Y2Au2Sn [P42/mnm], neutral Y vacancy (site 2 of 2), 40-atom cell | HSE06 (remark: doubtful: a label or description may not fit the structure that was computed) | DOS within ~0.4 eV of E<sub>F</sub>: 0.405 states/eV per atom
L12 Au<sub>3</sub>Cu | TM | DOS within ~0.4 eV of E<sub>F</sub>: 0.299 states/eV per atom
FePd7 [Fm-3m], neutral Fe-on-Pd antisite (next to 12 Pd), 32-atom cell | r2SCAN | DOS within ~0.4 eV of E<sub>F</sub>: 0.892 states/eV per atom | spin polarisation near the Fermi level: -45.17 % | net magnetic moment of the simulation cell (spin only): 26.6 μB | largest local magnetic moment (spin contribution): 3.630 μB
Y5Sb3 [P63/mcm] | HSE03 | DOS within ~0.4 eV of E<sub>F</sub>: 0.669 states/eV per atom